Simulation summary

Task: estimate the DFT (LDA) result for TaPt [P4/nmm, #129].
Answer: lowest Γ-point phonon frequency excluding acoustic modes (imaginary reported as negative) 115.3 cm⁻¹